Relaxed structures from a DFT study of the gas-phase oxidative addition Ru(PF3)4 + CH4 → RuH(CH3)(PF3)4

They can include metastable forms and fragments. Learned potentials proposed many of the starting structures.

A free molecule (12 F, 4 P and 1 Ru atoms, singlet), relaxed in ωB97X-D3(BJ):
17
pbc="F F F"
Ru 0.446 0.059 -0.279
F 1.841 -2.881 -0.51
P 1.323 -1.828 0.517
F 2.611 -1.738 1.392
F 0.479 -2.756 1.427
F -1.606 2.577 -0.797
P -0.231 1.977 -1.187
F 0.66 3.241 -0.984
F -0.357 2.057 -2.739
F 1.57 1.695 2.421
P 0.408 0.918 1.7
F -0.722 1.965 1.995
F 0.092 -0.071 2.877
F -2.502 -0.243 -1.448
P -1.155 -1.021 -1.247
F -1.119 -1.697 -2.666
F -1.738 -2.254 -0.473

A free molecule (1 C, 12 F, 4 H, 4 P and 1 Ru atoms, singlet), relaxed in ωB97X-D3(BJ):
22
pbc="F F F"
Ru 0.231 0.076 -0.042
C -0.36 -1.984 -0.547
H 0.499 -2.524 -0.965
H -1.175 -2.02 -1.285
H -0.718 -2.545 0.329
F 2.223 -0.116 2.53
P 1.137 -0.888 1.719
F 0.266 -1.385 2.913
F 1.931 -2.201 1.47
F -3.019 0.006 -0.377
P -1.873 0.304 0.639
F -2.401 1.675 1.173
F -2.383 -0.599 1.805
F 0.605 -0.679 -3.148
P -0.011 0.394 -2.209
F -1.425 0.468 -2.862
F 0.617 1.66 -2.867
F 2.35 2.562 0.201
P 0.874 2.125 0.446
F 0.74 2.626 1.921
F 0.167 3.33 -0.255
H 1.725 -0.284 -0.59

The reactants' complex (1 C, 12 F, 4 H, 4 P and 1 Ru atoms, singlet), relaxed in ωB97X-D3(BJ):
22
pbc="F F F"
Ru 0.088 0.066 -0.121
F 2.464 -1.494 -1.582
P 1.798 -1.258 -0.182
F 3.098 -0.839 0.595
F 1.797 -2.77 0.261
F -1.145 2.74 -1.671
P 0.123 1.918 -1.229
F 0.943 3.13 -0.653
F 0.794 1.876 -2.646
F 2.262 1.809 1.641
P 0.896 1.08 1.687
F 0.037 2.205 2.343
F 1.118 0.22 2.97
F -2.276 -1.569 -1.533
P -0.858 -0.988 -1.829
F -1.182 -0.249 -3.162
F -0.216 -2.262 -2.456
C -1.931 -0.738 1.519
H -2.9 -1.144 1.204
H -1.187 -1.545 1.523
H -2 -0.295 2.52
H -1.723 0.108 0.801
